Ga on Si's site next to O on C's site in 4H-SiC (space group P63mc) (4H polytype, charge 0, C1 symmetry) was studied in DFT-r2SCAN, where its mean distance from O to 2 Si neighbours (for the defect's O) equals 1.769 Å and its net spin moment equals 1 μB.
Within LC-ωPBE-D3(BJ)/SMD//B3LYP-D4, the aqueous oxidation of the Si-H bond of Si-H at a corner of a ten-atom cage cut from silicon and capped with H, as on a (111) face (a cluster model of silicon) by H2O2 with NH3 (3 additional explicit water molecules, 1 M preassociated etchant, stepwise oxidation) (remark: this method missed its lab check) is found to have a Gibbs energy barrier at 25 °C (largest rise from the reactants or any minimum reached first) of 142.9 kJ/mol and a log10 of the Eyring rate per bond in s⁻¹ (25 °C, 1 mol/L of preassociated etchant) of -12.2.
Within DFT-r2SCAN, an In atom (bonded to 5 O and 1 H; to 6 O without the defect; 1.99 Å from the defect) at an O vacancy holding two H (charge 0; as two H on metals; the missing O was bonded to 2 In, 1 Ga and 1 Zn; nearest metals Zn at 2.1 Å, Ga at 2.1 Å, In at 2.2 Å, In at 2.3 Å and In at 3.4 Å) in amorphous In-Ga-Zn oxide (In:Ga:Zn = 5:1:3) (remark: not checked against measurements; a learned potential made the glass; with the core hole its sign may differ) is found to have an initial-state In 1s binding-energy shift (relative to its element's mean in the defect-free film) of -0.27 eV and an initial-state In 1s binding-energy shift (relative to the same atom without the defect) of 0.07 eV.
Within RPBE on r²SCAN geometries, Nb diffusion by exchange with a vacancy in Mo3Si (trimolybdenum silicide) (space group Pm-3n) (Mo-substitutional, in a pair with V_Mo, rich limits at Δμ_i = 0 or zero vacancy formation energy, whichever is reached first, without other compounds) (remark: the same calculation in r2SCAN missed its lab check; diffusion in real samples may be far faster) is found to have an activation energy of diffusion with equilibrium vacancies (Mo-rich) of 5.03 eV and an activation energy of diffusion with equilibrium vacancies (Si-rich) of 4.62 eV.
gaseous GeOF2 (name: difluorooxogermanium) was studied in G0W0@ωB97X-D3(BJ)//ωB97X-D3(BJ) (remark: not checked against measurements), where its binding energy of occupied level 6 (counted from the highest, with levels of like energy grouped) equals 20.2 eV, its binding energy of occupied level 7 (counted from the highest, with levels of like energy grouped) equals 29.4 eV and its binding energy of occupied level 8 (counted from the highest, with levels of like energy grouped) equals 38.0 eV.
Os on Zn's site in wurtzite ZnO (space group P63mc) (in its lowest form at each charge) was studied in DD-r²SCAN (remark: the spin is unsure; not checked against measurements), where its relaxation volume (charge +1, Fermi level at the valence band top) equals 8.5 Å³, its relaxation volume (charge +1, Fermi level at the conduction band bottom) equals 11.0 Å³, its slope of the formation energy with tensile biaxial strain in the (001) plane (charge +1, Fermi level at the valence band top) equals -196 meV/%, its slope of the formation energy with tensile strain under uniaxial stress along [100] (charge +1, Fermi level at the valence band top, minimum over orientations) equals -98 meV/% and its slope of the formation energy with tensile strain under uniaxial stress along [100] (charge +1, Fermi level at the valence band top, maximum over orientations) equals -31 meV/%.
Within DFT-r2SCAN, Ni solute at a Σ17 [001](410) symmetric tilt GB in fcc Cu (Cu substitutional site, 1.9 Å off the boundary plane, 1 solute/0.79 nm²) (remark: this method missed its lab check) is found to have a segregation energy from a substitutional site in bulk Cu (negative if bound) of 0.04 eV.
N_O point defect close to the interface of amorphous Al2O3 on amorphous InGaZn4O7 (distance to interface 1 = 1.0 Å, in a-InGaZn4O7, nearest neighbors 1 × Al, 2 × Ga, 1 × Zn) was studied in DFT-HSE06 (remark: one site in one model), where its net spin moment (charge state +3) equals 2 μB, its length of the N atom's shortest bond, to O (charge state +3) equals 1.225 Å, its intrinsic atomic orbital (IAO) charge of the N atom (charge state +3) equals -0.14 e and its largest Hirshfeld spin of one atom, on N (charge state +3) equals 1.05 μB.
CH3OH adsorbed on Al-terminated D023-ZrAl3(110) was studied in detailed balance with unit sticking on RPBE//rev-vdW-DF2 (remark: the same calculation in rev-vdW-DF2 missed its lab check on binding energies), where its log10 of the desorption rate constant in s⁻¹ (200 °C) equals 13.1, its log10 of the desorption rate constant in s⁻¹ (300 °C) equals 13.6 and its log10 of the desorption rate constant in s⁻¹ (400 °C) equals 13.9.
The reaction PH3(g) + CH3* → PH2* + CH4(g) (exchange with a surface group; the molecule's H atom bonds to the surface group's C atom, and the rest of the molecule stays on the surface) at a surface In atom on otherwise clean InAs(110) surface (H* on an As next to the site, 1.57 nm² cell) was studied in r²SCAN+rVV10, where its H-C distance at the transition state (a bond that the reaction forms) equals 1.46 Å, its P-H distance at the transition state (a bond that the reaction breaks) equals 1.73 Å, its In-C distance at the transition state (a bond that the reaction breaks) equals 2.38 Å and its lower bound on the transition state's imaginary frequency equals 1218 cm-1.
Within DFT-r2SCAN, vacant O site near the boundary between non-crystalline ZrO2 and non-crystalline SiO2 (2.0 Å into a-ZrO2 from interface 2, 3 Zr neighbors, E_F = E_VBM(a-ZrO2), O2 molecule reference) (remark: one site in one model; not checked against measurements) is found to have a formation energy (charge 0) of 5.97 eV.
Within r²SCAN+rVV10, the removal of one surface atom as AlF3(g) on AlN(0001), with three F for every four top Al atoms, after replacing 3.0 N per nm² by 3 F each (1.00 nm² surface cell) (remark: not checked against measurements; a rebuilt layer, which a real surface needn't reach; an upper bound; the polar slab has an unscreened field) is found to have a removal energy (at the easiest site found, with any ligands taken from the surface) of 3.20 eV.
Within r²SCAN+rVV10, monoclinic (P21/c) HfO2 with Er on 6.25% of the cation sites and compensating vacancies on 1.56% of the O sites (clamped to the polar phase's (001) plane at +2% biaxial strain, in its own lowest orientation, one quasi-random Hf30Er2O63 cell) (remark: not checked against measurements) is found to have an energy relative to the polar Pca21 film of -67.8 meV per formula unit.
The band of the umbrella of CH3 bonded to C (one mode per cell) at the reacting site after the step (O)2Hf(NEtMe)2* + H2O → (O)2Hf(NEtMe)(OH)* + HNEtMe (earlier: Hf(NEtMe)4 binds at O-H and loses NEtMe as HNEtMe, then the grafted group loses NEtMe as HNEtMe to another O-H) on OH-terminated amorphous SiO2 (4.1 OH nm⁻²) (cell area 1.5 nm²) was studied in r²SCAN+rVV10 (remark: not checked against measurements; one small patch, and a learned potential made the glass; the product may have lower forms), where its infrared intensity (per cell, field normal to the surface) equals 5.8 km/mol.
An O atom (bonded to 2 In and 1 Ga; 2.43 Å from the defect) at an O vacancy holding two H (charge 0; as two H on metals; the missing O was bonded to 2 Ga; nearest metals Ga at 1.7 Å, Ga at 1.9 Å, Ga at 2.6 Å, In at 3.4 Å and In at 3.5 Å) in amorphous In-Ga-O with In:Ga = 1:2 was studied in HSE06 on r²SCAN geometries (remark: such values missed their lab check; a learned potential made the glass; includes a lasting rearrangement of the glass), where its quadrupole coupling C_Q of ¹⁷O equals 5.68 MHz.
Within r²SCAN on HSE06 geometries, V_As–Be_Ga in GaAs (gallium arsenide) (charge +1, spin 1/2, about Cs symmetry, nucleus: As with 4 Ga at 2.45 to 2.47 Å, 2.46 Å from the atom with the most spin, mean of 2 alike) (remark: this charge is never the stable one; the isotropic part lacks core polarization; in a test radical the isotropic part was over 25% off the all-electron value) is found to have an isotropic ⁷⁵As hyperfine coupling a of 35.3 MHz and an axial ⁷⁵As hyperfine coupling b (A∥ = a + 2b) of 13.0 MHz.
Within HISS, a Ge dangling bond (backed by two Si and one Ge) with added F near the interface of SiO2 on relaxed Si0.5Ge0.5(001) (0.6 Å into the Si0.5Ge0.5 from interface 2) (remark: one site in one model; shallow levels aren't counted; a lower structure may be missing) is found to have a stable charge across the gap of Si0.5Ge0.5 of 0.00 e.
an interstitial O2 molecule in amorphous InGaZnO4 of low density (4.75 g/cm³) (Fermi level at the conduction band minimum, against O2 gas) was studied in DD-PBE0 (remark: a learned potential made the glass; not checked against measurements, and a related check on crystals missed; without dispersion), where its standard deviation over sites beside voids of the formation energy (charge 0) equals 0.01 eV, its standard deviation over sites beside voids of the formation energy (charge -1) equals 0.27 eV and its standard deviation over sites beside voids of the formation energy (charge -2) equals 0.34 eV.
Within ωB97M-V/SMD//B3LYP-D4, the aqueous cleavage of the Al-As bond of Al(OH)2(H2O)-AsH2 (a cluster model of AlAs) by HCl (3 further explicit waters, etchant at 1 mol/L, its parts already together, direct path with no adduct) (remark: this method missed its lab check; the metal has fewer neighbors than in many solids, so may react far more easily than its film; the metal may hold too few waters; ωB97M-V's barriers on metals are below measured ones) is found to have a Gibbs energy barrier at 25 °C (largest rise from the reactants or any minimum reached first, even off the path) of 50.7 kJ/mol and a log10 of the Eyring rate per bond in s⁻¹ (25 °C, 1 mol/L of preassociated etchant) of 3.9.
An O atom (bonded to 1 In, 2 Ga and 1 Zn; 3.97 Å from the defect) at interstitial H (charge -1; as a hydroxyl; nearest metals Ga at 2.4 Å, Zn at 2.5 Å, Ga at 2.8 Å, In at 2.8 Å and Zn at 3.0 Å) in amorphous multicomponent oxide with In, Ga and Zn cations in a mole ratio of 1:4:1 was studied in DFT-r2SCAN (remark: not checked against measurements; a learned potential made the glass; metals trap two of the electrons, and in HSE06 such forms are almost never as stable as charge +1; without the cell's charged background, about 0.2 eV higher per unit of positive charge; with the core hole its sign may differ), where its initial-state O 1s binding-energy shift (relative to its element's mean in the defect-free film) equals 0.04 eV and its initial-state O 1s binding-energy shift (relative to the same atom without the defect) equals -0.07 eV.
Within B3LYP-D4/C-PCM, the second transition state in the aqueous cleavage of the Si-C bond of SiF3-CH2NH2 (a cluster model of a low-k film, as made or after a plasma) by HF (3 further explicit waters, etchant at 1 mol/L, associative path; at this point: Si-F forms and 3 H transfers) is found to have a Si-C distance (bond to the leaving group) of 1.931 Å, a magnitude of the imaginary frequency of 180 cm-1, a Si-F distance (forming bond) of 2.229 Å and an angle between the forming bond and the bond to the leaving group of 80 degrees.
Li-Hf co-doped wurtzite GaN with 8.33% Li and 16.7% Hf on the cation sites (0 GPa, one Ga36Hf8Li4N48 quasirandom supercell, lowest of the unconstrained ferroelectric switching paths found, 48 formula units) was studied in HSE06 on r²SCAN+rVV10 geometries, where its calculated band gap (at the transition state) equals 2.41 eV.
Within DFT-PBEsol, the band of the bend of OH bonded to Hf and Ru (the higher in wavenumber of 2 such; one mode per cell) at the reacting site after the step O-H* + Ru(EtCp)(dmpd) → O-Ru(EtCp)* + Hdmpd (dmpd = 2,4-dimethylpentadienyl) on (-111) facet of monoclinic HfO2 hydroxylated to 2.3 terminal and 2.3 bridging OH sites per nm² (cell area 1.3 nm²) (remark: not checked against measurements; the product may have lower forms) is found to have an infrared intensity (per cell, field normal to the surface) of 21 km/mol.
Within ωB97X-D3(BJ), the transition state of the gas-phase silylation Ni(Me-amd)2 + SiH4 → Ni(Me-amd)(SiH3) + HMe-amd (singlet path; HMe-amd: N,N'-dimethylacetamidine, Me-amd: N,N'-dimethylacetamidinate) is found to have a H-N distance (forming bond) of 1.63 Å and a H-N Mayer bond order (forming bond) of 0.18.